First-principles data

vdW-DF3-opt2 predicts that Ge2VW3 (space group P4/mmm) has a calculated E_g of 0.00 eV.

HSE predicts that AlMg2NaS4 (space group I-42m) (biaxial ε_∥ = +2.4%, (100) plane) has a calculated E_g of 4.31 eV.